Simulation summary

crystal  system  functional  remark  result
Ge-doped BP (F-43m, 6.25% of B sites substituted, 2.7×10²¹ cm⁻³)  neutral dopants arranged periodically, cell fixed to the undoped r2SCAN cell  DFT-r2SCAN  not checked against measurements  change from spin-orbit coupling in the Fermi level's depth in the band (undoped host with as many electrons in rigid bands) 0.000 eV
cubic SrTiO3 (Pm-3m) with W on 12.5% of the Ti sites (2.1×10²¹ cm⁻³)  periodic array of neutral dopants, at the undoped r2SCAN lattice  DFT-r2SCAN  not checked against measurements  change from spin-orbit coupling in the Fermi level's depth in the band (undoped host with as many electrons in rigid bands) 0.009 eV
α-Ga2O3 (R-3c) with Si on 6.25% of the Ga sites (2.6×10²¹ cm⁻³)  periodic array of neutral dopants, at the undoped r2SCAN lattice  DFT-r2SCAN  not checked against measurements  change from spin-orbit coupling in the Fermi level's depth in the band (undoped host with as many electrons in rigid bands) 0.000 eV
C-doped BP (F-43m, 3.12% of P sites substituted, 1.3×10²¹ cm⁻³)  neutral dopants arranged periodically, cell fixed to the undoped r2SCAN cell  DFT-r2SCAN  not checked against measurements  change from spin-orbit coupling in the Fermi level's depth in the band (undoped host with as many holes in rigid bands) 0.014 eV
heavily doped CdTe (F-43m) with 6.25% substitution of Cd by Cu ([Cu] = 9.0×10²⁰ cm⁻³)  neutral dopants in a periodic supercell, undoped r2SCAN+rVV10 lattice parameters  DFT-r2SCAN  not checked against measurements  change from spin-orbit coupling in the Fermi level's depth in the band (undoped host with as many holes in rigid bands) 0.146 eV
BAs (F-43m) with Sn on 1.56% of the B sites (5.7×10²⁰ cm⁻³)  periodic array of neutral dopants, at the undoped r2SCAN lattice  DFT-r2SCAN  not checked against measurements  change from spin-orbit coupling in the Fermi level's depth in the band (undoped host with as many electrons in rigid bands) -0.001 eV